Simulation summary

With r2SCAN, we obtain for Cu2GaAlTe4 in I-42m a directionally averaged hole effective mass (harmonic mean) of 0.216 m_e.
With TASK, we obtain for sodium hafnate (Na2HfO3) in C2/c (remark: doubtful) a directionally averaged hole effective mass (harmonic mean) of 3.245 m_e.
With AM05, we obtain for Al2PBi in I-42d a directionally averaged hole effective mass (harmonic mean) of 0.206 m_e.
With HSE06, we obtain for Pb3S2Se in C2/c (remark: doubtful) a directionally averaged hole effective mass (harmonic mean) of 0.142 m_e.
Calculations on SrNa2SiTe4 in I-42m with PBEsol yield a directionally averaged hole effective mass (harmonic mean) of 0.682 m_e.
With PBEsol, we obtain for SrCaS2 in R-3m a directionally averaged hole effective mass (harmonic mean) of 0.486 m_e, a G_Hill of 37.63 GPa, an E_Hill of 92.58 GPa, an elastic stiffness c11 of 103.9 GPa and an elastic stiffness c12 of 29.67 GPa.
Calculations on Rb2PbCd2S4 in C2/m with PBEsol yield a directionally averaged hole effective mass (harmonic mean) of 1.169 m_e, a G_Hill of 14.89 GPa, an E_Hill of 38.00 GPa, a Hill-averaged Poisson ratio of 0.276 and a longitudinal sound velocity vl (polycrystalline) of 3.137 km s⁻¹.
Calculations on Sc2AsPSe6Te2 in P1 with PBEsol yield a directionally averaged hole effective mass (harmonic mean) of 0.530 m_e, a G_Hill of 13.75 GPa, an E_Hill of 33.13 GPa, a Hill-averaged Poisson ratio of 0.204 and a longitudinal sound velocity vl (polycrystalline) of 2.793 km s⁻¹.
With LAK, we obtain for NaIn2SbTe2 in I-4m2 a directionally averaged hole effective mass (harmonic mean) of 0.281 m_e.
With r2SCAN+D3(BJ)-ATM, we obtain for Au2AsPO8 in C2 (remark: doubtful) a directionally averaged hole effective mass (harmonic mean) of 2.537 m_e.
Calculations on Mg4SSeTe2 in P3m1 with OFR2 yield a directionally averaged hole effective mass (harmonic mean) of 0.556 m_e.
With PBEsol, we obtain for MgPtO3 in R3c a directionally averaged hole effective mass (harmonic mean) of 1.656 m_e, a G_Hill of 88.39 GPa, an E_Hill of 230.5 GPa, an elastic stiffness c11 of 306.9 GPa, an elastic stiffness c12 of 141.6 GPa and an elastic stiffness c13 of 155.6 GPa.